DFT results

compound & space group & functional & volume [Å³/atom] \\
\hline
KAgO2 & Cmcm, #63 & AM05 & 19 \\
SnReS3Se & C2/m, #12 & BEEF-vdW & 23 \\
Mo4SeS2Te5 & Cm, #8 & DFT-LDA & 22 \\
Au2SnBi2 & P21/m & MACE-MPA-0 (machine-learned potential) & 27 \\